Q: What does v2-sregTM give for a (001) film of Ni3Bi2Te2 (about 12 Å thick (on the ordered crystal's own axes))?
A: The work function is 4.3 eV.

Task: estimate the HSE06 result for a neutral Sc interstitial in ScCu6O8 (space group Fm-3m) (30-atom cell).
Answer: D(E) averaged from about 0.4 eV below to about 0.4 eV above EF 0.323 states/eV per atom